## Sr2MnMoN4 in Pmmn
r2SCAN and HSE06 results
strongest infrared line wavenumber: 650 cm-1
IR intensity of the most intense mode: 3241 km/mol
total infrared intensity: 9259 km/mol
highest longitudinal-optic (LO) polar mode frequency: 894 cm-1

## Na3H5Se4O16 in P-1, electrons
HSE06 with spin–orbit coupling results
S (600 K, doping 1e+18 cm⁻³): -518 uV/K
S (600 K, doping 1e+19 cm⁻³): -322 uV/K
S (600 K, doping 1e+20 cm⁻³): -143 uV/K